First-principles data

gaseous TeO2(OH)⁺, singlet, rearranged, cation of: hydroxodioxotellurium by ωB97X-D3(BJ) => shortest Te-O distance 1.849 Å